DFT results

Formula  Symmetry  Case  Method  Remark  Pressure derivative of the migration barrier, dE_m/dP [Å^3]  dE_m/dε for in-plane biaxial strain, (001) plane (ε > 0 in tension, min. over orientations) [meV/%]  Strain derivative of the migration barrier for biaxial strain in the (001) plane (tensile positive), maximum over orientations [meV/%]  min. dE_m/dε over orientations (uniaxial stress ∥ [110], tensile ε > 0) [meV/%]  Upper limit over orientations of the slope of hopping barrier versus tensile strain, uniaxial loading along [110] [meV/%]
zinc blende GaP  F-43m, #216  vacancy-mediated Sc diffusion on the Ga sublattice, path: the lowest for long-range travel, charge -3  DFT (PBEsol)  a rival form or path lies close; not checked against measurements  -0.7  -40  67  -30  70